First-principles data

Within PET-OMat-S (machine-learned potential), Ag<sub>2</sub>PbSnS<sub>4</sub> (No. 12) is found to have a lowest Γ-point phonon frequency excluding acoustic modes (imaginary reported as negative) of 57.21 cm^-1.